Calculated properties

formula  symmetry  system  theory  remark  average nearest-neighbor distance [angstrom]  shortest bond length from Pd to its first coordination sphere [angstrom]  first-shell Pd bond distance (max.) [angstrom]
LaPd₂Sb₂  P4/nmm  +2.25% shear, axes [110] and [001]  DFT-PBE  doubtful: the cells may differ in a second way, such as a distortion that only some of them made, so their differences needn't come from the stated change  2.799  2.617  2.714